Compound  Space group  System  Theory  Shortest Ta-Ta distance (among the unstrained crystal's neighbours, at the highest stress) [Å]  Longest Ta-Ta distance (among the unstrained crystal's neighbours, at the highest stress) [Å]
cubic Ta  Im-3m, no. 229  stretched along [211], otherwise unconstrained  r²SCAN  2.81  3.71